Simulation summary

TlNbV2O8 (P21/m) by r²SCAN -> density 4.85 g/cc, energy relative to competing phases 47 meV atom⁻¹, cohesive energy Ec 5.81 eV/atom
SrRu₈O₂₀ (P4̄2₁m, #113) by r²SCAN -> density 5.67 g/cc, energy relative to competing phases 73 meV atom⁻¹, cohesive energy Ec 4.95 eV/atom
VRu₃Ir₂ (P6̄2m, #189) by r²SCAN -> density 14.99 g/cc, energy relative to competing phases 48 meV atom⁻¹, cohesive energy Ec 6.54 eV/atom, electronic density of states at the Fermi level N(EF) 0.56 per eV per atom
potassium pentafluorotellurate(IV) (P4/nmm, #129) by r²SCAN -> density 3.78 g/cc, energy relative to competing phases 6 meV atom⁻¹, cohesive energy Ec 3.64 eV/atom [measured: KTeF5 (Pbcm): density 3.57 g/cm³ (single crystal, X-ray density)]